Calculated properties

Formula	Symmetry	Method	Density of states within about 0.4 eV of the Fermi level [states/eV per atom]	Energy of mixing from VRu2Ni and TiRu2Ni in the P4/mmm structure [meV/atom]
TiVRu4Ni2	Cmmm	DFT-HSE06	0.641	-3.338